atomic N on the Sc-terminated ScSi(010) surface (axes c < a < b, 1.7 N atoms/nm², most stable site) was studied in rev-vdW-DF2 (remark: run without spin, though it may be magnetic), where its vibrational frequency of N in the fixed host (lowest of three modes) equals 337 cm⁻¹, its vibrational frequency of N in the fixed host (middle of three modes) equals 376 cm⁻¹ and its vibrational frequency of N in the fixed host (highest of three modes) equals 519 cm⁻¹.
Within rev-vdW-DF2, the TS geometry for migration of atomic nitrogen into the RhAl(110) surface terminated by both Al and Rh (1.3 × 10¹⁴ N atoms/cm², between the preferred subsurface site in the top 2.15 Å and the preferred site 2.15–4.3 Å deep) is found to have a vibrational frequency of N in the fixed host (lower of two modes across the path) of 620 cm⁻¹ and a vibrational frequency of N in the fixed host (higher of two modes across the path) of 653 cm⁻¹.